Within ωB97M-V/SMD//B3LYP-D4, the second transition state for cleavage of the Ga–P bond in the GaP cluster model Ga(OH)<sub>2</sub>(H<sub>2</sub>O)-PH<sub>2</sub> by OH⁻ in water (2 further explicit waters, etchant at 1 mol/L, hydrolysis; at this point: H transfer) is found to have an IAO partial charge of the central Ga of 1.35 e and a net atomic charge of the leaving P from IAO population analysis of -0.54 e.
the perovskite polymorph of CaTiO<sub>3</sub> ((001) film clamped to the lattice of SrRuO3, space group Pmn21) was studied in DFT-PBEsol (remark: not checked against measurements), where its strain energy with respect to the stress-free structure equals 56.7 meV per formula unit, its average biaxial stress (+ tensile, − compressive) equals 5.7 GPa and its epitaxial strain (biaxial, positive if tensile) equals 2.53 %.
Within LC-ωPBE-D3(BJ)/SMD//B3LYP-D4, the aqueous cleavage of the Si-N bond of Si(NH2)3-N(CH3)2 (a cluster model of SiCN) by water (helped by H3PO4) (3 further explicit waters, etchant at 1 mol/L, associative path) (remark: this method missed its lab check; the change with temperature is unreliable; probably overstates the barrier, as another protonated group would leave first; ωB97M-V's Si-N barriers are far below those from measured etch rates) is found to have a per-bond log10 TST rate (rate in s⁻¹) for 1 M etchant at T = 80 °C of 0.4 and a per-bond log10 TST rate (rate in s⁻¹) for 1 M etchant at T = 160 °C of 2.9.
Within r2SCAN+rVV10, one NH3 molecule in SiBCN glass (H atomic fraction 8%, model stoichiometry Si<sub>28</sub>B<sub>24</sub>N<sub>54</sub>C<sub>8</sub>H<sub>10</sub>) (at one cell's bottleneck, in a ring of 3 Si, 4 B, 1 C and 6 N atoms, centred 1.67 Å from the nearest atom of the undisturbed glass, closest contact H to N 1.84 Å, at the transition state) (remark: the glass is a bond-switching model; for the intact gas, which may also react with the glass; a lower path may be missing) is found to have a 7th highest harmonic frequency from the guest-only partial Hessian of 650 cm-1, a 8th highest harmonic frequency from the guest-only partial Hessian of 580 cm-1, a 9th highest harmonic frequency from the guest-only partial Hessian of 460 cm-1, a 10th highest harmonic frequency from the guest-only partial Hessian of 410 cm-1 and a 11th highest harmonic frequency from the guest-only partial Hessian of 310 cm-1.
Within HSE06 on r2SCAN geometries, an O atom (bonded to 3 In and 1 Ga; 3.72 Å from the defect) at an O vacancy holding two H (charge +2; as one H on metal and a hydroxyl; the missing O was bonded to 2 Ga and 1 Zn; nearest metals Ga at 1.7 Å, Zn at 1.9 Å, Ga at 2.5 Å, Ga at 3.1 Å and In at 3.5 Å) in amorphous In-Ga-Zn oxide (In:Ga:Zn = 1:3:2) (remark: such values missed their lab check; a learned potential made the glass; the sign means little, as η is near 1) is found to have a ¹⁷O quadrupole coupling C_Q (eQV_zz/h) of 2.68 MHz.
Within r2SCAN with a full core hole, an O atom (neighbours Zn at 1.96 Å (which has 4 O), In at 2.09 Å (6 O), In at 2.10 Å (6 O)) in a-InGaZnO (In:Ga:Zn = 2:1:1) (defect-free, quenched sample 2, 1 eV broadening, energy scale calibrated to ZnO's measured peak) (remark: not checked against measurements; a learned potential made the glass) is found to have an absolute height of the 1st of 2 peaks in the oxygen K-edge absorption spectrum of 1.01 Mb and an absolute height of the 2nd of 2 peaks in the oxygen K-edge absorption spectrum of 0.98 Mb.
3.4 Cl atoms per nm² between two CsCl-type NiAl(110) crystals (listed from the bottom up, close-packed rows parallel) was studied in r2SCAN + Landauer transport (remark: this method missed its lab check on sharp joins of pure metals; an idealized interface; a lower structure may exist), where its specific resistance (resistance × area) equals 0.957 fΩ m², its average electron reflection coefficient equals 49.6 % and its G/A (Landauer) equals 0.5177 ×10¹⁵ S/m².
The reaction SiH3(g) + H* → SiH4(g) (abstraction by a radical) at a surface Si atom on H-terminated 4H-SiC(0001) (0.98 nm² cell) was studied in HSE06-D3(BJ)//r2SCAN+rVV10 (remark: not checked against measurements), where its binding energy before reaction (negative if bound) equals -0.24 eV, its reaction energy from separated reactants to separated products equals -0.04 eV, its energy change from separated reactants to products still adsorbed on the surface equals -0.23 eV and its desorption energy E<sub>des</sub> (gaseous product) equals 0.19 eV.
The P interstitial (P<sub>i</sub>) in cubic BAs [F-43m] (charge -1) was studied in DFT-PBEsol (remark: from a small supercell, whose images affect the defect strongly), where its separation of phosphorus from its 2nd nearest neighbouring arsenic atom equals 2.58 angstrom, its radial P–As force constant k<sub>r</sub> (2nd closest neighbouring As atom) equals 3.8 eV/Å², its separation between phosphorus and its 3rd closest neighbouring arsenic atom equals 2.65 angstrom and its P–As stretching force constant for the 3rd nearest As atom equals 3.8 eV/Å².
Within DFT-PBEsol, aluminum grain-boundary diffusion along the CSL Σ5 (310)[001] symmetric tilt boundary in face-centred cubic copper (remark: the same calculation in r2SCAN missed its lab check) is found to have an E<sub>seg</sub> relative to the most stable bulk Cu site (negative = bound) of -0.25 eV.
Within DD-PBE0 on HSE06 geometries, Zr on the Si site (ZrSi) in beta-Si<sub>3</sub>N<sub>4</sub> (charge -1, spin 1/2, about Cs symmetry, nucleus: Si with 4 N at 1.65 to 1.75 Å, 3.06 Å from the atom with the most spin, mean of 2 alike) (remark: the isotropic part lacks core polarization) is found to have an isotropic part of the ²⁹Si hyperfine tensor of -51.7 MHz and a ²⁹Si anisotropic HFCC A<sub>aniso</sub> (A∥ = A<sub>iso</sub> + 2A_aniso) of -2.64 MHz.
An O atom (bonded to 2 In and 1 Zn; 3.76 Å from the defect) at interstitial H (charge +1; as a hydroxyl; nearest metals In at 2.5 Å, Zn at 2.6 Å, In at 2.6 Å, Zn at 2.7 Å and Ga at 2.9 Å) in low-density a-InGaZnO<sub>4</sub> model with ρ = 5.53 g·cm⁻³ was studied in DFT-r2SCAN (remark: not checked against measurements; a learned potential made the glass; includes a lasting rearrangement of the glass; without the cell's charged background, about 0.2 eV higher per unit of positive charge; with the core hole its sign may differ), where its O 1s binding energy shift in the initial-state approximation, relative to the O mean in the pristine film equals -0.56 eV and its O 1s BE shift (initial state only, same atom, defective minus pristine) equals -0.10 eV.
monoclinic CoGe [C2/m] (r2SCAN structure, axes b < c < a) was studied in DFT-r2SCAN, where its resistivity-mean free path product ρλ in the constant-λ approximation (from the orientationally averaged conductivity) equals 12.0 ×10⁻¹⁶ Ω m².
Within DFT-r2SCAN, polar orthorhombic (Pca21) HfO2 with Al on 6.25% of the cation sites and Ta on 6.25% of the cation sites ((001) film at -2% biaxial strain, one quasi-random Hf28Al2Ta2O64 cell, single domain, axis 1 the long one and 3 along the polarization as counted from fluorite) (remark: not checked against measurements) is found to have an e33 of -0.70 C m⁻², an e31 of -1.49 C m⁻², an e32 of -1.53 C m⁻², an e15 of -0.22 C m⁻² and an e24 of 0.67 C m⁻².
Within harmonic transition-state theory on RPBE//rev-vdW-DF2, the surface reaction Ti(CH<sub>2</sub>)Cl<sub>3</sub>_ads → TiCl<sub>3</sub>_ads + CH<sub>2</sub>_ads on Al<sub>3</sub>Ti(110), Al termination is found to have a log10 of the rate constant of the forward reaction in s⁻¹ at 200 °C of 6.7, a log10 of the rate constant of the forward reaction in s⁻¹ at 300 °C of 7.9, a log10 of the rate constant of the forward reaction in s⁻¹ at 400 °C of 8.7 and a base-10 logarithm of the per-site reverse rate constant in s⁻¹ at 300 °C and unit coverages of 7.6.
Within r2SCAN+rVV10, the reaction O-H* + HfCl4 → O-HfCl3* + HCl at a full inhibitor layer of (dimethylamino)trimethylsilane (bound by SiMe3(NMe2) + H* → SiC3H9* + C2H7N; 2.5 per nm²) on amorphous RuO<sub>2</sub> film on Ru(0001) bearing 3.8 OH/nm² (model of the native oxide on Ru) (1.57 nm² cell) (remark: not checked against measurements; one patch of a glass that a learned potential made; other bonds change too; the inhibitors move aside, over an unknown barrier; the top may be a constrained point on the way into the layer) is found to have an E<sub>TS</sub> relative to the separated reactants of 0.17 eV and a shift of the transition-state energy by the inhibitor, inhibited less uninhibited surface, each at its best site of 1.52 eV.
the gas-phase dissociative electron attachment e⁻ + SiCpMe2 → SiMe2⁻ + Cp was studied in CCSD(T)//ωB97X-D3(BJ) (remark: not checked against measurements), where its thermochemical threshold E<sub>th</sub>(0 K) equals 1.58 eV.
Within r2SCAN ΔSCF on r2SCAN+rVV10 geometries, a C atom (bonded to H, 2 C and Mg; one of 6 alike) of intact adsorbed MgCp2 on bare, unpassivated (001) surface of the C54 polymorph of TiSi<sub>2</sub> (coverage 0.64 per nm²) (remark: not checked against measurements; the thin slab distorts; the surface is metastable, as it has a lower form; partly dissociated, with a bond stretched by over 18%) is found to have an initial-state part of the C 1s shift (relative to C bonded to H, 2 C and Mg in gaseous MgCp2, after adding the adsorbate-free surface's work function) of 0.38 eV.
the gas-phase reaction BH2OCH(CH2N(CH3)2)(CH3) → BH2OCH(CH2NCH3)(CH3) + CH3 was studied in r2SCAN+rVV10//PBE0-D3(BJ) (remark: not checked against measurements), where its molar reaction enthalpy at 298 K equals 248.6 kJ mol⁻¹.
an unsupported (100) nanosheet comprising 8 cationic layers of t-HfO<sub>2</sub> (P42/nmc) (indexed on a 3.6 × 3.6 × 5.2 Å cell, with 3 × (O added as a peroxide) on each face per 37 Å² cell) was studied in r2SCAN+rVV10 (remark: not checked against measurements; it may have no barrier to the lower form; only metastable; the k-mesh can miss a band edge), where its ionization energy (IE) on the side with the higher vacuum energy equals 7.63 eV, its ionisation potential referenced to the lower of the two faces' vacuum levels equals 7.23 eV, its E<sub>vac</sub> − E<sub>CBM</sub> at the surface with the higher vacuum level equals 4.47 eV, its EA (lower-vacuum-level face) equals 4.07 eV and its theoretical band gap (counting any surface states) equals 3.17 eV.
Within LAK on r2SCAN geometries, an In atom (bonded to 5 O at 2.02 to 2.34 Å) in amorphous In-Ga oxide (In:Ga = 3:1) (defect-free, quenched sample 1) (remark: such values missed their lab check, which had only other elements; a learned potential made the glass) is found to have a C_Q(¹¹⁵In) of -169 MHz.
The reaction O-[C4H12NSi]* + Ru(EtCp)(NC4H4) → O-Ru(NC4H4)* + [C4H12NSi]EtCp (Ru(EtCp)(NC4H4) = (ethylcyclopentadienyl)(pyrrolyl)ruthenium) at a full inhibitor layer of bis(dimethylamino)dimethylsilane (bound by SiMe2(NMe2)2 + H* → SiC4H12N* + C2H7N; 2.1 per nm²), less one molecule per cell, on amorphous SiO<sub>2</sub> surface bearing 4.1 OH groups per nm² (1.45 nm² cell, gas at 10 Pa) was studied in transition-state theory on r2SCAN+rVV10 (remark: not checked against measurements; from a constrained structure, not a true saddle; one patch of a glass that a learned potential made; the final products' energy is unknown; the reference layer relaxed to a lower form; the slab has a lower form; with estimated vibrations), where its log10 of the site-normalized net reaction rate in s⁻¹ at 150 °C, with competing channels neglected equals -49.0, its log10 of the site-normalized net reaction rate in s⁻¹ at 250 °C, with competing channels neglected equals -40.0 and its log10 of the site-normalized net reaction rate in s⁻¹ at 350 °C, with competing channels neglected equals -34.0.
A Zn atom (bonded to 5 O; 3.35 Å from the defect) at an O vacancy (charge +2; the missing O was bonded to 2 In and 2 Zn; nearest metals In at 2.0 Å, Zn at 2.3 Å, Zn at 2.3 Å, In at 3.0 Å and Zn at 3.4 Å) in a-InGaZnO (In:Ga:Zn = 3:1:1) was studied in LAK on r2SCAN geometries (remark: such values missed their lab check; a learned potential made the glass; includes a lasting rearrangement of the glass), where its ⁶⁷Zn quadrupolar coupling constant C_Q equals -15.1 MHz.
Within DFT-r2SCAN, an O atom (neighbours Ga at 1.82 Å (which has 4 O), Zn at 2.01 Å (5 O), In at 2.03 Å (5 O)) in a-InGaZnO (In:Ga:Zn = 4:2:3) (defect-free, quenched sample 4) (remark: not checked against measurements; a learned potential made the glass) is found to have an O 1s binding energy shift in the initial-state approximation, relative to the O mean in the pristine film of -0.04 eV.
Within PBE0-D3(BJ) on r2SCAN+rVV10 geometries, the reaction P-O + HF → P-F + H-O of one molecule with one P-O bond in borophosphosilicate glass (BPSG) with 3 B and 2 P atoms per 14 Si atoms (Si<sub>28</sub>B<sub>6</sub>P<sub>4</sub>O<sub>75</sub> cell) (at one 1.56 Å bond picked as typical, with the attacked P bonded to 4 O, and the leaving O to 1 P and 1 Si at an angle of 151° to the bond) (remark: the same calculation in r2SCAN+rVV10 missed its lab check on reaction energies; the glass is a bond-switching model) is found to have an E(product) − E(empty glass) − E(free molecule) of -0.30 eV.
Within CCSD(T)//ωB97X-D3(BJ), gaseous VOCl3 (name: trichlorooxovanadium) (remark: not checked against measurements; a large triples correction) is found to have a vertical electron affinity of 2.73 eV, an adiabatic EA of 3.33 eV and an anion vertical electron detachment energy (VEDE) of 3.71 eV.
O interstitial in 1:4:1 (In:Ga:Zn) amorphous In-Ga-Zn oxide (charge 0, as a peroxide ion, with O bonded to Ga at 2.03 Å, Ga at 2.10 Å, and O bonded to Zn at 2.03 Å, In at 2.17 Å, In at 2.25 Å) was studied in DFT-r2SCAN (remark: a learned potential made the glass), where its r(O–O) equals 1.466 angstrom, its highest defect-mode frequency in the harmonic, fixed-host approximation equals 928 cm-1 and its average Bader charge of those O atoms equals -0.72 e.
Within DLPNO-CCSD(T)/CBS//B3LYP-D4 plus ωB97M-V/SMD solvation, the reaction in water of the HF<sub>2</sub>⁻ anion with the silicon nitride model compound SiF<sub>3</sub>-NH<sub>2</sub> to break the Si–N bond (3 further explicit waters, etchant at 1 mol/L, associative path) (remark: this method missed its lab check; no saddle was found, so a constrained structure stands in for it) is found to have a Gibbs free energy of the first transition state (Si-F bond formation) relative to the separated reactants at 25 °C of 33.4 kJ mol⁻¹.
Within binary-encounter-Bethe (BEB) theory on Hartree-Fock orbitals with an ωB97M-V threshold, gaseous SiMe2Ph (name: dimethyl(phenyl)silicon) (remark: not checked against measurements) is found to have a maximum total electron-impact ionization cross section of 21.7 Å² and an electron energy E<sub>max</sub> at peak ionization cross section of 70 eV.
the gas-phase ion-pair formation e⁻ + ZnEt(NEtMe) → Zn(NEtMe)⁻ + C2H5⁺ + e⁻ was studied in r2SCAN-D4//ωB97X-D3(BJ) (remark: not checked against measurements), where its thermochemical threshold E<sub>th</sub>(0 K) equals 9.74 eV.
rock-salt LaTe (r2SCAN structure) was studied in HSE06 + Boltzmann transport with a constant mean free path (remark: not checked against measurements; without dispersion, so weakly bound layers or chains may lie too far apart), where its transverse orbital magnetoresistance Δρ/ρ at Bλ = 100 T nm (averaged over three axes) equals 0.69 %, its transverse orbital magnetoresistance Δρ/ρ at Bλ = 1000 T nm (averaged over three axes) equals 12 %, its orbital Δρ/ρ (B ∥ I, three-axis average, Bℓ = 100 T nm) equals 0.42 % and its orbital Δρ/ρ (B ∥ I, three-axis average, Bℓ = 1000 T nm) equals 2.7 %.
an O vacancy holding one H in amorphous In-Ga-Zn oxide (In:Ga:Zn = 3:2:1) (charge -1, with H bonded to Ga at 1.67 Å, Ga at 1.70 Å, and 2.23 Å from the nearest O) was studied in DFT-r2SCAN (remark: a learned potential made the glass; this method's wavenumbers just missed their lab check), where its highest hydrogen mode frequency, harmonic equals 1700 cm-1 and its net Bader charge of H equals -0.50 e.